Within DFT (r2SCAN), Ga₂Co₅Y₂ in No. 166 is found to have a bulk modulus of 121 GPa.
Within DFT (r2SCAN), Al₂Ag₂MgSr in No. 164 is found to have a shear modulus of 33.4 GPa, a Young's modulus of 83.6 GPa, a Poisson ratio of 0.25, a density of 4.70 g/cm³, a hydrostatic bulk modulus of 54.5 GPa and a universal anisotropy index of 0.58.
Within DFT (r2SCAN), Sn₂ZnLa₆ in No. 189 is found to have a mean Bader basin volume (La) of 29.1 Å³, a mean Bader basin volume (Zn) of 30.8 Å³ and a mean Bader basin volume (Sn) of 43.1 Å³.
CuPd₂Sc₄ in No. 166 was studied in DFT (r2SCAN), where its resistivity times mean free path along worst axis equals 16.1 ×10⁻¹⁶ Ω m².
Within r2SCAN+U+rVV10, K3Mn2SnBr9 in P-3m1 is found to have a computed least direct gap of 2.90 eV and a computed band gap with spin-orbit coupling of 2.54 eV.
Within r2SCAN+U, Ti₂Sr₂O₅ in No. 55 is found to have a bulk modulus of 120 GPa.
Ac2CuGaO6 in P4/mmm was studied in DFT (r2SCAN), where its electron density of states mass equals 1.5 m_e, its effective density of conduction states at 300 K equals 4.8e+19 per cm³, its distance to the next conduction band of its spin equals 0.83 eV, its hole mass equals 0.54 m_e, its hole density of states mass equals 2.2 m_e and its effective density of valence states at 300 K equals 8.1e+19 per cm³.
Within DFT (r2SCAN), AlRh₂La₂ in No. 15 is found to have an electrons per atom (filled shells, La 5d) of 2.1, a band centre from the Fermi level (filled shells, La 5d) of -2.31 eV, an electrons per atom (filled shells, La 4f) of 0.2, a band centre from the Fermi level (filled shells, La 4f) of -1.89 eV, an electrons per atom (filled shells, Rh 4d) of 8.4 and a band centre from the Fermi level (filled shells, Rh 4d) of -2.48 eV.